Q: What does PBEsol0 give for K5CuSb2 (R-3m)?
A: The calculated electronic band gap is 2.14 eV.